Relaxed structures from a DFT study of Ir vacancy in Al3Ir (P63/mmc)

They can include metastable forms and reference structures, such as a clean host or a free molecule. Learned potentials proposed many of the starting structures, and made any amorphous part.

A periodic cell (Al144Ir47), relaxed in r2SCAN:
191
Lattice="12.8153 -7.3989 0 0 14.7978 0 0 0 15.4911" pbc="T T T"
Al 4.309 -2.475 0.61
Al 8.653 -2.529 0.628
Al 2.22 1.185 0.561
Al 6.434 1.206 0.61
Al 10.693 1.267 0.61
Al 4.166 4.87 0.628
Al 8.51 4.924 0.61
Al 0.002 5.028 0.561
Al 6.386 8.605 0.61
Al 10.599 8.584 0.561
Al 2.127 8.666 0.61
Al 0.002 12.456 0.628
Ir 8.594 -4.951 1.927
Al 10.975 -3.869 1.927
Al 6.453 -3.716 1.928
Ir 10.722 -1.266 1.928
Ir 2.13 -1.182 1.927
Ir 6.43 -1.245 1.928
Al 4.306 -0.019 1.927
Al 8.581 -0.03 1.927
Al 0.002 0.339 1.929
Ir 4.226 2.448 1.927
Ir 8.546 2.466 1.927
Al 1.844 3.529 1.928
Al 6.367 3.683 1.928
Al 10.689 3.744 1.927
Ir 2.098 6.133 1.928
Ir 6.39 6.154 1.927
Ir 10.69 6.216 1.927
Al 0.002 7.436 1.928
Al 4.238 7.369 1.927
Al 8.513 7.38 1.927
Ir 0.002 9.888 1.927
Ir 4.274 9.865 1.927
Al 2.13 11.143 1.927
Al 4.309 -2.474 3.245
Al 8.653 -2.529 3.227
Al 6.434 1.206 3.245
Al 10.692 1.268 3.245
Al 4.166 4.87 3.227
Al 8.51 4.925 3.245
Al 6.385 8.605 3.245
Al 2.127 8.666 3.245
Al 0.002 12.456 3.227
Al 2.221 1.185 3.294
Al 0.002 5.028 3.294
Al 10.599 8.584 3.294
Al 0.003 2.465 3.935
Al 2.178 -1.253 4.494
Al 6.476 -1.272 4.474
Al 10.684 -1.189 4.494
Al 4.311 2.442 4.494
Al 8.545 2.466 4.492
Al 6.344 6.127 4.474
Al 10.642 6.146 4.494
Al 2.135 6.21 4.494
Al 8.508 9.84 4.494
Al 0.002 9.941 4.474
Al 4.274 9.865 4.492
Al 10.738 -3.732 5.661
Al 0.002 0.065 5.661
Al 2.082 3.667 5.661
Al 6.428 -3.712 5.824
Ir 4.297 -2.48 5.795
Ir 8.585 -2.489 5.788
Al 4.31 -0.021 5.802
Al 8.566 -0.01 5.823
Ir 2.196 1.2 5.845
Ir 6.433 1.219 5.795
Ir 10.682 1.26 5.795
Al 6.391 3.687 5.824
Al 10.68 3.722 5.823
Ir 4.234 4.91 5.788
Ir 8.522 4.919 5.795
Ir 0.002 4.999 5.845
Al 0.002 7.44 5.803
Al 4.254 7.389 5.823
Al 8.51 7.378 5.802
Ir 6.386 8.618 5.795
Ir 10.624 8.599 5.845
Ir 2.138 8.659 5.795
Al 2.139 11.12 5.824
Ir 0.002 12.377 5.788
Al 0.002 2.466 6.967
Al 8.591 -4.933 7.118
Al 10.704 -1.272 7.118
Al 2.116 -1.194 7.118
Al 6.415 -1.236 7.117
Al 4.229 2.465 7.118
Al 8.546 2.466 7.121
Al 2.115 6.127 7.118
Al 6.404 6.163 7.117
Al 10.704 6.205 7.118
Al 0.002 9.871 7.117
Al 4.274 9.865 7.121
Al 10.714 -6.147 8.363
Al 8.547 -2.468 8.351
Al 6.4 1.241 8.352
Al 10.679 1.22 8.352
Al 2.105 1.252 8.363
Al 0.002 4.895 8.363
Al 4.272 4.931 8.351
Al 8.557 4.936 8.352
Al 2.14 8.619 8.352
Al 6.42 8.64 8.352
Al 0.002 12.334 8.351
Al 4.262 12.335 8.352
Ir 8.549 -4.924 9.673
Al 6.406 -3.695 9.673
Al 10.682 -3.7 9.673
Ir 6.403 -1.229 9.673
Ir 10.675 -1.24 9.673
Al 0.002 0 9.673
Al 4.262 0.007 9.672
Al 8.54 0 9.673
Ir 0.002 2.466 9.673
Ir 4.271 2.475 9.673
Ir 8.546 2.466 9.673
Al 2.137 3.699 9.673
Al 6.413 3.704 9.673
Al 10.684 3.694 9.673
Ir 2.144 6.159 9.673
Ir 6.417 6.169 9.673
Ir 10.691 6.164 9.673
Al 0.002 7.385 9.674
Al 4.28 7.399 9.673
Al 8.558 7.406 9.673
Ir 0.002 9.857 9.673
Ir 4.274 9.865 9.673
Al 2.135 11.093 9.673
Ir 2.129 13.563 9.673
Al 10.714 -6.147 10.983
Al 8.548 -2.468 10.995
Al 6.4 1.241 10.994
Al 10.679 1.22 10.994
Al 2.105 1.252 10.983
Al 0.002 4.894 10.983
Al 4.272 4.931 10.995
Al 8.558 4.936 10.994
Al 2.141 8.619 10.994
Al 6.419 8.64 10.994
Al 0.002 12.333 10.995
Al 4.262 12.336 10.994
Al 8.591 -4.934 12.228
Al 10.705 -1.272 12.228
Al 2.116 -1.194 12.228
Al 6.415 -1.237 12.229
Al 4.229 2.466 12.228
Al 8.545 2.466 12.225
Al 2.115 6.127 12.228
Al 6.405 6.162 12.229
Al 10.704 6.205 12.228
Al 0.002 9.871 12.229
Al 4.274 9.865 12.225
Al 0.002 2.466 12.379
Al 6.428 -3.712 13.523
Al 4.31 -0.021 13.543
Al 8.566 -0.01 13.522
Ir 2.196 1.199 13.501
Al 6.391 3.687 13.523
Al 10.68 3.721 13.522
Ir 0.002 4.999 13.501
Al 0.002 7.44 13.544
Al 4.254 7.389 13.522
Al 8.51 7.378 13.544
Ir 10.624 8.598 13.501
Al 2.139 11.12 13.523
Ir 4.297 -2.48 13.551
Ir 8.585 -2.489 13.558
Ir 6.433 1.219 13.551
Ir 10.682 1.26 13.551
Ir 4.234 4.91 13.558
Ir 8.522 4.919 13.551
Ir 6.386 8.618 13.551
Ir 2.138 8.659 13.551
Ir 0.002 12.377 13.558
Al 10.737 -3.732 13.685
Al 0.002 0.064 13.685
Al 2.082 3.667 13.684
Al 2.178 -1.253 14.852
Al 6.475 -1.271 14.872
Al 10.684 -1.189 14.852
Al 4.311 2.441 14.852
Al 8.546 2.466 14.854
Al 6.344 6.128 14.872
Al 10.642 6.146 14.852
Al 2.136 6.21 14.852
Al 8.509 9.84 14.852
Al 0.002 9.941 14.872
Al 4.274 9.865 14.854
Al 0.002 2.467 15.411

A periodic cell (Al144Ir47), relaxed in r2SCAN:
191
Lattice="12.8153 -7.3989 0 0 14.7978 0 0 0 15.4911" pbc="T T T"
Al 10.785 -6.107 0.454
Al 2.031 1.293 0.454
Al 0.001 4.811 0.454
Al 8.502 -2.443 0.57
Al 6.428 1.232 0.61
Al 10.67 1.25 0.61
Al 8.533 4.915 0.61
Al 4.313 4.955 0.57
Al 2.146 8.649 0.61
Al 6.389 8.631 0.61
Al 0.001 12.284 0.57
Al 4.283 12.314 0.611
Al 10.625 -3.668 1.548
Al 2.191 3.73 1.55
Al 0.001 14.735 1.551
Ir 6.405 -1.232 1.919
Al 4.266 0.003 1.858
Al 0 2.466 1.893
Ir 8.544 2.466 1.929
Ir 6.411 6.167 1.919
Al 0 7.391 1.858
Al 8.55 7.402 1.858
Ir 0.001 9.862 1.919
Ir 4.272 9.865 1.929
Al 6.406 -3.696 1.954
Ir 10.672 -1.195 1.953
Al 8.54 0 1.954
Ir 4.309 2.453 1.952
Al 6.41 3.702 1.954
Al 10.682 3.695 1.953
Ir 10.65 6.14 1.952
Ir 2.143 6.204 1.952
Al 4.276 7.398 1.953
Ir 8.507 9.852 1.953
Al 2.135 11.094 1.954
Ir 2.166 13.539 1.952
Al 8.611 -2.506 3.212
Al 4.275 -2.442 3.247
Al 2.161 1.219 3.179
Al 6.388 1.218 3.247
Al 10.703 1.223 3.247
Al 4.205 4.894 3.212
Al 0 4.96 3.179
Al 8.541 4.957 3.247
Al 2.114 8.622 3.247
Al 6.428 8.617 3.247
Al 10.655 8.618 3.179
Al 0 12.408 3.212
Al 6.445 -1.255 4.47
Al 2.142 -1.235 4.485
Al 10.682 -1.228 4.485
Al 0.001 2.466 4.499
Al 4.276 2.461 4.485
Al 8.544 2.466 4.479
Al 6.372 6.144 4.47
Al 2.134 6.171 4.485
Al 10.674 6.165 4.485
Al 0.001 9.907 4.47
Al 4.272 9.865 4.479
Al 8.54 9.86 4.485
Ir 10.685 -6.164 5.782
Al 6.407 -3.701 5.806
Al 10.678 -3.699 5.78
Ir 4.273 -2.466 5.807
Ir 8.551 -2.471 5.789
Al 4.274 -0.002 5.781
Al 8.544 0 5.806
Ir 2.131 1.235 5.782
Ir 6.408 1.231 5.807
Ir 10.681 1.233 5.807
Al 2.138 3.7 5.78
Al 6.409 3.698 5.806
Al 10.679 3.699 5.806
Ir 0.001 4.926 5.782
Ir 4.265 4.928 5.789
Ir 8.543 4.933 5.807
Al 0.001 7.401 5.782
Al 4.272 7.399 5.806
Al 8.542 7.397 5.782
Ir 2.135 8.632 5.807
Ir 6.409 8.63 5.807
Al 2.137 11.098 5.806
Ir 0.001 12.339 5.789
Al 0.001 14.795 5.78
Al 6.396 -1.227 7.115
Al 10.677 -1.228 7.112
Al 0.001 2.466 7.132
Al 4.279 2.466 7.112
Al 8.544 2.466 7.119
Al 2.14 6.171 7.112
Al 6.42 6.172 7.115
Al 10.677 6.159 7.112
Al 0.001 9.851 7.115
Al 4.272 9.864 7.119
Al 8.538 9.865 7.112
Al 2.14 13.558 7.112
Al 8.536 -2.462 8.349
Al 4.28 4.936 8.349
Al 0.001 12.322 8.349
Al 2.146 1.227 8.351
Al 6.409 1.235 8.37
Al 10.677 1.232 8.37
Al 0.001 4.943 8.351
Al 8.546 4.93 8.37
Al 2.139 8.631 8.37
Al 6.408 8.634 8.37
Al 10.671 8.626 8.351
Al 4.27 12.329 8.37
Ir 8.546 -4.921 9.659
Al 6.4 -3.693 9.682
Al 10.68 -3.7 9.666
Ir 6.397 -1.227 9.671
Ir 10.67 -1.242 9.659
Al 0.001 0 9.666
Al 4.256 0.009 9.687
Al 8.534 0.003 9.682
Ir 0.001 2.466 9.677
Ir 4.271 2.478 9.659
Ir 8.544 2.466 9.668
Al 2.136 3.699 9.666
Al 6.416 3.706 9.682
Al 10.682 3.688 9.682
Ir 2.147 6.157 9.658
Ir 6.42 6.172 9.671
Ir 10.692 6.16 9.658
Al 0.001 7.379 9.687
Al 4.282 7.402 9.682
Al 8.561 7.407 9.687
Ir 0.001 9.851 9.671
Ir 4.272 9.864 9.669
Al 2.135 11.087 9.682
Ir 2.125 13.559 9.659
Al 10.752 -6.125 10.988
Al 8.55 -2.47 10.984
Al 4.233 -2.444 11.017
Al 10.681 1.186 11.017
Al 2.065 1.274 10.987
Al 6.368 1.255 11.017
Al 0.001 4.849 10.988
Al 4.267 4.929 10.984
Al 8.584 4.955 11.017
Al 2.136 8.585 11.017
Al 6.448 8.654 11.017
Al 0.001 12.337 10.984
Al 8.677 -4.882 12.246
Al 10.703 -1.375 12.246
Al 6.443 -1.254 12.223
Al 2.026 -1.144 12.245
Al 4.139 2.517 12.246
Al 8.544 2.465 12.226
Al 2.114 6.024 12.245
Al 6.374 6.145 12.223
Al 10.79 6.255 12.245
Al 0.001 9.904 12.223
Al 4.273 9.865 12.226
Al 0.001 2.465 12.536
Ir 8.581 -2.488 13.535
Al 4.327 -0.032 13.485
Al 8.594 -0.019 13.531
Ir 2.241 1.172 13.475
Al 6.368 3.665 13.531
Al 10.671 3.751 13.53
Ir 4.235 4.911 13.535
Ir 0.001 5.052 13.475
Al 4.223 7.38 13.53
Al 8.49 7.367 13.486
Al 0.001 7.461 13.486
Ir 10.576 8.571 13.475
Al 2.145 11.15 13.531
Al 6.449 11.064 13.531
Ir 0.001 12.373 13.535
Ir 4.33 -2.496 13.555
Ir 6.462 1.198 13.555
Ir 10.683 1.297 13.555
Ir 8.487 4.902 13.555
Ir 6.354 8.597 13.555
Ir 2.134 8.695 13.555
Al 10.84 -3.792 14.063
Al 0.001 0.183 14.063
Al 1.978 3.607 14.064
Al 6.408 -1.234 14.846
Al 8.544 2.466 14.849
Al 6.408 6.165 14.846
Al 0 9.865 14.846
Al 4.272 9.864 14.849
Al 2.18 -1.222 14.868
Al 10.712 -1.203 14.869
Al 4.284 2.422 14.868
Al 2.105 6.197 14.868
Al 10.637 6.176 14.868
Al 8.533 9.822 14.869

A periodic cell (Al144Ir47), relaxed in r2SCAN:
191
Lattice="12.8153 -7.3989 0 0 14.7978 0 0 0 15.4911" pbc="T T T"
Al 8.577 -2.458 0.619
Al 2.175 1.17 0.589
Al 6.48 1.218 0.614
Al 0.002 4.917 0.604
Al 4.242 4.94 0.619
Al 8.606 4.922 0.613
Al 6.339 8.617 0.614
Al 10.644 8.569 0.589
Al 4.213 12.321 0.613
Al 10.7 1.305 0.682
Al 2.118 8.704 0.682
Al 0.002 12.345 0.807
Ir 2.259 -1.15 1.844
Ir 10.56 6.248 1.844
Ir 0.002 9.795 1.805
Al 6.402 -3.677 1.892
Ir 10.708 -1.338 1.92
Ir 6.494 -1.212 1.93
Al 4.369 0.015 1.909
Al 0.002 2.247 1.91
Ir 4.319 2.469 1.921
Ir 8.539 2.483 1.911
Al 6.417 3.722 1.892
Ir 2.111 6.061 1.92
Ir 6.325 6.187 1.929
Al 0.002 7.364 1.931
Al 8.45 7.414 1.909
Ir 4.28 9.882 1.911
Ir 8.5 9.868 1.921
Al 10.681 -3.782 1.96
Al 8.649 0.017 2.003
Al 2.138 3.616 1.96
Al 4.17 7.416 2.003
Al 10.713 3.78 2.192
Al 2.106 11.178 2.192
Al 0.002 14.424 2.583
Al 8.553 -2.481 3.246
Al 6.433 1.242 3.247
Al 4.266 4.918 3.246
Al 6.386 8.641 3.247
Al 4.297 -2.461 3.252
Al 2.175 1.12 3.318
Al 8.522 4.938 3.252
Al 0.002 4.99 3.279
Al 10.644 8.519 3.318
Al 10.938 1.431 3.41
Al 1.881 8.829 3.41
Al 0.002 11.095 3.867
Al 10.837 5.902 4.334
Al 1.982 13.301 4.334
Al 6.405 -1.246 4.484
Al 10.647 -1.159 4.473
Al 8.574 2.428 4.462
Al 0.002 2.526 4.487
Al 4.268 2.458 4.487
Al 2.172 6.24 4.473
Al 6.414 6.153 4.484
Al 4.245 9.827 4.462
Al 8.551 9.857 4.487
Al 0.002 0.041 5.438
Al 10.718 3.61 5.575
Al 0.002 7.503 5.636
Al 2.101 11.009 5.575
Al 4.189 -0.038 5.727
Al 8.63 7.361 5.727
Ir 10.673 -6.071 5.846
Al 10.683 -3.639 5.796
Ir 8.508 -2.494 5.797
Al 8.477 -0.039 5.847
Ir 6.35 1.188 5.794
Ir 2.146 1.328 5.846
Al 6.425 3.655 5.797
Al 2.136 3.76 5.796
Ir 4.311 4.905 5.797
Ir 8.539 4.897 5.798
Ir 0.002 4.997 5.809
Al 4.342 7.359 5.847
Ir 6.468 8.587 5.794
Al 6.394 11.054 5.797
Ir 4.28 12.296 5.798
Ir 10.578 1.144 5.879
Ir 2.241 8.543 5.879
Ir 0.002 12.398 5.92
Al 0.002 9.877 6.924
Al 10.755 6.167 7.026
Al 2.064 13.566 7.026
Al 6.347 -1.262 7.111
Al 10.721 -1.195 7.118
Al 0.002 2.394 7.103
Al 4.268 2.442 7.11
Al 8.595 2.47 7.103
Al 6.472 6.137 7.111
Al 2.098 6.204 7.118
Al 8.551 9.841 7.11
Al 4.223 9.869 7.103
Al 8.549 -2.464 8.336
Al 2.152 1.208 8.348
Al 6.425 1.227 8.337
Al 0.002 4.9 8.346
Al 4.27 4.935 8.336
Al 8.61 4.932 8.333
Al 6.394 8.626 8.337
Al 10.667 8.607 8.348
Al 4.209 12.331 8.333
Al 10.72 1.255 8.369
Al 2.099 8.653 8.369
Al 0.002 12.285 8.375
Al 6.415 3.699 9.645
Al 6.404 11.098 9.644
Al 0.002 14.782 9.628
Al 10.678 -3.715 9.672
Ir 10.683 -1.255 9.696
Ir 6.412 -1.234 9.673
Al 4.28 -0.006 9.668
Al 8.554 -0.005 9.668
Ir 0.002 2.452 9.669
Ir 4.279 2.461 9.677
Ir 8.55 2.464 9.679
Al 2.141 3.684 9.672
Al 10.688 3.692 9.678
Ir 2.136 6.144 9.696
Ir 6.407 6.165 9.673
Ir 10.677 6.16 9.665
Al 0.002 7.382 9.661
Al 4.265 7.394 9.668
Al 8.539 7.393 9.668
Ir 0.002 9.85 9.663
Ir 4.269 9.863 9.679
Ir 8.54 9.86 9.677
Al 2.131 11.091 9.678
Ir 2.142 13.559 9.665
Al 8.537 -2.48 10.983
Al 2.134 1.219 10.969
Al 6.411 1.238 10.979
Al 10.679 1.21 10.993
Al 0.002 4.935 10.985
Al 4.282 4.919 10.983
Al 8.533 4.918 10.975
Al 2.14 8.609 10.993
Al 6.408 8.636 10.979
Al 10.685 8.618 10.969
Al 0.002 12.339 10.998
Al 4.286 12.317 10.975
Al 10.677 -1.256 12.246
Al 2.159 -1.238 12.219
Al 6.41 -1.231 12.23
Al 4.263 2.449 12.229
Al 0.002 2.466 12.212
Al 8.55 2.453 12.229
Al 2.142 6.143 12.246
Al 6.409 6.168 12.23
Al 10.66 6.161 12.219
Al 8.556 9.848 12.229
Al 0.002 9.853 12.215
Al 4.269 9.852 12.229
Ir 8.546 -2.482 13.543
Ir 2.135 1.22 13.503
Ir 6.414 1.221 13.542
Ir 10.672 1.229 13.548
Al 6.412 3.688 13.523
Al 10.685 3.693 13.54
Ir 0.002 4.915 13.541
Ir 4.273 4.917 13.543
Ir 8.545 4.918 13.534
Ir 2.147 8.628 13.548
Ir 6.405 8.62 13.542
Ir 10.684 8.619 13.504
Al 2.134 11.091 13.541
Al 6.407 11.087 13.523
Ir 4.274 12.317 13.534
Al 0.002 14.79 13.537
Al 10.675 -3.71 13.591
Al 4.271 -0.012 13.565
Al 8.544 -0.014 13.553
Al 2.144 3.689 13.591
Al 0.002 7.398 13.558
Al 4.275 7.385 13.553
Al 8.548 7.387 13.565
Ir 0.002 12.333 13.553
Al 0.002 2.446 14.837
Al 10.728 6.128 14.844
Al 0.002 9.903 14.834
Al 2.091 13.527 14.844
Al 6.407 -1.263 14.876
Al 10.69 -1.189 14.883
Al 4.314 2.457 14.87
Al 8.568 2.466 14.859
Al 6.412 6.136 14.876
Al 2.129 6.21 14.883
Al 4.251 9.865 14.859
Al 8.505 9.856 14.87

A periodic cell (Al144Ir47), relaxed in r2SCAN:
191
Lattice="12.8153 -7.3989 0 0 14.7978 0 0 0 15.4911" pbc="T T T"
Al 0.057 4.789 0.436
Al 4.088 -2.361 0.473
Al 8.713 5.029 0.523
Al 8.505 -2.356 0.58
Al 6.359 1.24 0.56
Al 10.639 1.288 0.618
Al 4.316 4.909 0.565
Al 6.397 8.594 0.62
Al 2.181 8.665 0.605
Al 10.53 8.705 0.601
Al 0.145 12.17 0.639
Al 10.621 -3.598 1.54
Al 4.144 0.069 1.471
Al 2.204 3.625 1.51
Al 0.054 14.751 1.623
Al 12.804 -0.019 1.813
Al 12.783 -4.914 1.944
Al 6.363 -3.668 1.866
Ir 6.403 -1.203 1.917
Ir 8.61 2.517 1.929
Al 6.479 3.725 1.894
Ir 2.118 6.154 1.94
Ir 6.411 6.177 1.928
Al 4.262 7.347 1.942
Ir 0.024 9.847 1.924
Ir 4.295 9.787 1.928
Ir 10.623 -1.142 1.965
Al 8.503 0.065 1.973
Ir 4.372 2.521 2.004
Al 10.729 3.741 1.957
Ir 10.668 6.209 1.956
Al 8.522 7.407 1.955
Ir 8.501 9.874 1.954
Al 2.192 11.031 2.035
Ir 2.133 13.444 1.995
Al 2.214 1.191 3.033
Al 8.577 -2.493 3.204
Al 12.799 -2.42 3.171
Al 4.298 -2.337 3.169
Al 6.29 1.196 3.211
Al 10.712 1.241 3.245
Al 4.222 4.874 3.208
Al 8.543 4.934 3.211
Al 2.11 8.567 3.242
Al 10.677 8.632 3.25
Al 6.388 8.654 3.247
Al 0.014 12.421 3.255
Al 2.157 -1.215 4.492
Al 6.435 -1.24 4.461
Al 10.664 -1.221 4.482
Al 0.05 2.463 4.526
Al 4.237 2.459 4.5
Al 8.516 2.45 4.461
Al 2.134 6.131 4.476
Al 6.387 6.156 4.464
Al 10.656 6.159 4.493
Al 0.013 9.901 4.478
Al 4.248 9.92 4.457
Al 8.53 9.866 4.49
Al 6.413 -3.702 5.792
Al 10.681 -3.699 5.774
Ir 4.284 -2.466 5.784
Ir 8.552 -2.469 5.786
Al 4.273 -0.003 5.775
Al 8.541 0.002 5.809
Al 12.813 0.009 5.767
Ir 2.13 1.233 5.764
Ir 6.405 1.228 5.803
Ir 10.674 1.237 5.809
Al 2.136 3.699 5.806
Al 6.392 3.695 5.782
Al 10.666 3.698 5.803
Ir -0.001 4.933 5.778
Ir 4.258 4.939 5.802
Ir 8.528 4.929 5.79
Ir 12.803 4.934 5.826
Al 4.267 7.409 5.78
Al 8.536 7.394 5.805
Al 12.813 7.393 5.782
Ir 2.132 8.641 5.799
Ir 6.407 8.632 5.809
Ir 10.677 8.632 5.817
Al 2.136 11.109 5.815
Al 8.555 -4.94 7.131
Al 12.797 -4.945 7.137
Al 6.401 -1.241 7.103
Al 10.686 -1.22 7.111
Al 4.271 2.456 7.125
Al 8.532 2.473 7.106
Al 12.809 2.475 7.123
Al 2.13 6.183 7.106
Al 6.4 6.157 7.108
Al 10.688 6.164 7.123
Al 4.286 9.857 7.102
Al 2.125 13.56 7.112
Al 12.81 -2.486 8.339
Al 4.252 12.336 8.337
Al 8.557 -2.457 8.358
Al 2.11 1.204 8.365
Al 6.413 1.212 8.362
Al 10.663 1.247 8.374
Al 4.257 4.945 8.362
Al 8.565 4.941 8.351
Al 12.809 4.96 8.408
Al 2.15 8.639 8.364
Al 6.404 8.61 8.374
Al 10.703 8.605 8.408
Al 12.812 -0.013 9.632
Al 6.408 3.7 9.626
Al 6.406 11.094 9.626
Ir 2.194 13.524 9.639
Ir 8.531 -4.924 9.677
Ir 12.812 -4.874 9.656
Al 10.664 -3.705 9.714
Ir 6.414 -1.237 9.653
Ir 10.671 -1.236 9.659
Al 4.275 0.008 9.701
Al 8.541 0.001 9.696
Ir 4.284 2.474 9.664
Ir 8.539 2.461 9.658
Al 2.145 3.694 9.685
Al 10.693 3.683 9.723
Ir 10.62 6.126 9.655
Ir 2.14 6.164 9.652
Ir 6.406 6.164 9.661
Al 4.277 7.394 9.708
Al 8.544 7.41 9.71
Ir 0.002 9.83 9.666
Ir 4.274 9.854 9.653
Al 2.126 11.08 9.699
Al 0.009 14.79 9.899
Al 0.007 4.962 10.949
Al 4.311 12.298 10.944
Al 10.811 -6.218 11.043
Al 8.502 -2.474 11.011
Al 2.07 1.229 10.986
Al 10.697 1.193 11.028
Al 6.378 1.278 11.001
Al 4.287 4.88 11.007
Al 8.495 4.902 10.966
Al 2.11 8.605 11.012
Al 6.457 8.669 11.028
Al 0.036 12.454 11.053
Al 6.347 -1.174 12.231
Al 8.537 2.465 12.237
Al 2.147 6.075 12.236
Al 6.4 6.161 12.234
Al 4.254 9.868 12.223
Al 0 9.979 12.222
Al 8.742 -4.923 12.26
Al 10.681 -1.371 12.252
Al 2.345 -1.245 12.312
Al 4.183 2.412 12.32
Al 10.545 6.094 12.282
Al 0.006 2.663 12.381
Al 0.02 14.773 12.709
Al 6.507 -3.734 13.433
Ir 2.142 1.225 13.425
Al 0.007 7.506 13.445
Al 8.58 -0.024 13.538
Ir 6.455 1.176 13.515
Ir 8.408 4.871 13.494
Ir 4.219 4.976 13.53
Ir 0.006 5.108 13.455
Al 4.269 7.42 13.544
Ir 4.408 12.241 13.459
Ir 8.629 -2.496 13.551
Ir 10.666 1.308 13.564
Al 6.28 3.631 13.577
Ir 6.433 8.6 13.566
Ir 10.7 8.592 13.553
Ir 2.163 8.708 13.553
Ir 0.004 12.295 13.568
Al 10.63 3.771 13.656
Al 8.575 7.351 13.658
Al 2.187 11.185 13.66
Al 4.229 -0.064 13.905
Al 2.009 3.673 13.957
Al 10.853 -3.75 14.121
Al 0.002 9.834 14.838
Al 8.481 -4.89 14.872
Al 6.391 -1.266 14.851
Al 10.752 -1.152 14.88
Al 0.162 1.535 14.935
Al 8.484 2.49 14.857
Al 6.419 6.123 14.854
Al 2.126 6.23 14.857
Al 11.31 6.476 14.925
Al 4.347 9.907 14.853
Al 1.649 -0.718 15.015
Al 3.974 2.295 15.032
